hexagonal AlB2 (space group P6/mmm, No. 191), fluorine dopant on a boron site, 1 of 36 replaced; HSE06; density of states within about 0.4 eV of the Fermi level: 0.099 states/eV per atom
orthorhombic Fe3Co2Pt4Ni (space group Pmm2, No. 25); r2SCAN; lowest optical phonon at the zone centre (negative if imaginary): -77.57 cm⁻¹
(11-20)-oriented rhombohedral PbSnSSe surface (space group R3m, No. 160), 4.2 Å thin film; HSE06 (remark: doubtful: the cells may differ in a second way, such as a distortion that only some of them made, so their differences needn't come from the stated change); ionization energy: 4.99 eV
orthorhombic BaPd5Ga2 (space group Immm, No. 71), gold dopant on a palladium site (9-fold site), 1 of 20 replaced; r2SCAN; lattice constant a: 4.047 Å; lattice constant b: 7.149 Å; lattice constant c: 10.32 Å; mean distance from the doped site to its 9 nearest neighbours: 2.836 Å; change in volume per atom: 0.647 %
trigonal TaNbN (space group P-3m1, No. 164), neutral hydrogen interstitial, 24-site supercell, all Δμ = 0 relative to the elemental phases; optB88-vdW (remark: doubtful: it includes the strain energy of another functional's geometry); formation energy: 0.21 eV
tetragonal LiO2Cl (space group P42/ncm, No. 138); r2SCAN; mean electron effective mass: 1.01 m_e
HfNbAg (space group P4/nmm); r2SCAN; density of states within about 0.2 eV of the Fermi level: 0.756 states/eV per atom
(11-20)-oriented hexagonal LaRhGa surface (space group P63/mmc, No. 194), 6.5 Å thin film; PET-OMAD-S (machine-learned potential) (remark: doubtful: the cell's symmetry or starting geometry may have kept it from a lower structure); surface energy: 1.16 J/m2
tetragonal Rb2PdH4 (space group P42/mnm, No. 136); HSEsol; calculated widest gap near the Fermi level: 4.303 eV; calculated gap between filled and empty levels: 4.303 eV
CeAl2Ge2 (space group P-3m1), (11-20) surface, 8.5 Å film; PBEsol; work function: 3.80 eV
rhombohedral ordered Hf0.375Zr0.5Ti0.125N (space group R-3m, No. 166), chlorine dopant on a nitrogen site (next to 3 Hf and 3 Zr), 1 of 16 replaced; r2SCAN (remark: doubtful); substitution energy: 4.97 eV
monoclinic Pt5Se2S2 (space group Pc, No. 7); r2SCAN; density of states within about 0.4 eV of the Fermi level: 0.297 states/eV per atom; energy of mixing from Pt5Se4 and Pt5S4 in the P21/c structure: 5.495 meV/atom
triclinic Sb2SeTe2 (space group P-1, No. 2), neutral antisite antimony on the tellurium sublattice (site 1 of 3), 30-atom host supercell; r2SCAN+D3(BJ); mean outward shift of the defect site's first shell of neighbours: -0.095 Å; largest shift of a host atom: 0.182 Å
(100)-oriented tetragonal Cs2PdH4 surface (space group P42/mnm, No. 136), 15.3 Å thin film; LDA; electron affinity: 1.65 eV
monoclinic TiSi4C5 (space group Cm, No. 8), neutral carbon-site vacancy (site 4 of 5), 30-atom host supercell; PBEsol (remark: doubtful); net spin moment of the cell: 0.326 μB; largest spin moment on one atom: 0.078 μB
(110)-oriented orthorhombic Cu2CdSiS2Te2 surface (space group Fmm2, No. 42), 11.5 Å thin film; HSEsol; electron affinity: 3.98 eV
UTi2O6 (space group C2/m), Sc substituting for Ti, 1 in 8; r2SCAN (remark: doubtful: it includes the strain energy of another functional's geometry); substitution energy: -1.26 eV
AgCuFe2O4 (space group P-6m2), neutral Cu-on-Fe antisite, 32-atom cell; r2SCAN (remark: doubtful); net spin moment of the cell: 33 μB; largest spin moment on one atom: 4.050 μB
(10-11)-oriented rhombohedral MgNi4P2 surface (space group R-3m, No. 166), 9.7 Å thin film; SOGGA; density of states within about 0.2 eV of the Fermi level: 0.594 states/eV per atom
hexagonal CoPtNi6 (space group P-6m2, No. 187), neutral antisite platinum on the nickel sublattice (site 2 of 2), 24-atom host supercell; PBEsol; density of states within about 0.4 eV of the Fermi level: 1.459 states/eV per atom; spin polarisation near the Fermi level: -63.87 %; net spin moment of the cell: 17.7 μB; largest spin moment on one atom: 1.893 μB
orthorhombic Sr5Pt2Sn (space group Fmmm, No. 69); PBEsol; density of states within about 0.4 eV of the Fermi level: 0.549 states/eV per atom
Ca2MgPt2, thin (100)-oriented layer, ~9 Å thick, outermost Ca replaced by Ba; PBEsol; calculated band gap: 0.00 eV
(100)-oriented tetragonal Cs2AgCuBr6 surface (space group I4/mmm, No. 139), 3.7 Å thin film; SOGGA; ionization energy: 5.80 eV
MgCd2Hg4Te7 (space group P1), Ag substituting for Hg (site 2 of 4), 1 in 8; r2SCAN; lattice constant a: 4.618 Å; lattice constant b: 10.36 Å; lattice constant c: 11.29 Å; mean distance from the doped site to its 4 nearest neighbours: 2.770 Å; change in volume per atom: -1.076 %
monoclinic ordered HfS0.2Se1.8 (space group Cm, No. 8), 2D sheet, 2-layer slab; HSEsol; electron affinity: 4.97 eV
CdI2, neutral cadmium-site vacancy in a sheet, supercell of 36 atoms, under iodine-rich conditions; r2SCAN+D4 (remark: doubtful: it includes the strain energy of another functional's geometry); formation energy: 1.35 eV
monoclinic MgYAg6 (space group C2/m, No. 12), hafnium dopant on an yttrium site, 1 of 4 replaced; PBEsol; density of states within about 0.4 eV of the Fermi level: 0.367 states/eV per atom
TaWGeSi3 (space group P4mm), neutral W-on-Ta antisite, 24-atom cell; HSE06; density of states within about 0.4 eV of the Fermi level: 0.191 states/eV per atom
tetragonal MoOBr4 (space group I4, No. 79), nitrogen dopant on an oxygen site, 1 of 5 replaced; r2SCAN+rVV10; substitution energy: 3.71 eV
(11-20)-oriented hexagonal Y2Ni2Te surface (space group P-6m2, No. 187), 4.0 Å thin film; r2SCAN; calculated band gap: 0.00 eV
orthorhombic ordered InP0.25As0.25Sb0.5 (space group Amm2, No. 38); LAK; volume: 32.8 Å³/atom
Cu8Sb (space group I4/mmm), (110) surface, 11.0 Å film; r2SCAN; mean distance to the nearest neighbour: 2.509 Å; distance between the film's outermost nuclei: 9.206 Å; shortest distance between two atoms: 2.470 Å